DFT results

Formula & Space group & Case & Theory & Remark & Result \\
\hline
silver bismuth indium sulfide (Ag$_{2}$BiInS$_{4}$) & Pmn2$_{1}$, orthorhombic & 300 K & r²SCAN+rVV10 & - & lattice thermal conductivity 0.49 W m-1 K-1; lattice thermal conductivity without isotope scattering 0.49 W m-1 K-1; κ$_{lat}$ (grain size 100 nm) 0.44 W m-1 K-1; lattice thermal diffusivity α$_{L}$ 0.31 mm²/s; volumetric heat capacity at constant volume 1.56 MJ/(m³ K); heat-capacity-weighted mean anharmonic linewidth relative to frequency (%) 6.7 \\
magnesium tin oxide (MgSn$_{2}$O$_{3}$) & Pnma, orthorhombic & positive charge carriers (holes) & HSE06 + spin-orbit coupling & - & thermoelectric power at 600 K and a carrier density of 1e+18 cm⁻³ 572 μV K⁻¹; thermoelectric power at 600 K and a carrier density of 1e+19 cm⁻³ 374 μV K⁻¹; thermoelectric power at 600 K and a carrier density of 1e+20 cm⁻³ 182 μV K⁻¹; thermoelectric power at 600 K and a carrier density of 1e+21 cm⁻³ 43 μV K⁻¹ \\
Ho$_{2}$Pd$_{2}$Pb intermetallic & P4/mbm, tetragonal & - & DFT (r2SCAN) & - & ρ$_{a}$(300 K) 34 μΩ-cm; c-axis resistivity at 300 K 19 μΩ-cm \\
cubic magnesium hexafluorozirconate & - & - & DFT (r2SCAN) & has imaginary modes & low-frequency dielectric constant 5.4 \\